| crystal | case | method | remark | binding energy E_b of the carbon 1s level with respect to the vacuum level of the surface without adsorbates (calibrated to one measured line) [eV] |
|---|---|---|---|---|
| α-cristobalite SiO2(101) with 4.9 Q³ silanols/nm² | C atom (in C8H19HfN2O2; bonded to 2 O and C) of the adsorbed product of the step O-Hf(NEtMe)3* + AcOH → O-Hf(NEtMe)2(OAc)* + HNEtMe (earlier: Hf(NEtMe)4 binds at O-H and loses NEtMe as HNEtMe), adsorbate coverage of 0.61 per nm² | HSE06 ΔSCF on r2SCAN+rVV10 geometries | its lab check passed, but had no case like this; the product may have lower forms; less sure, as electrons probably drifted into a level that the hole pulls down | 294.43 |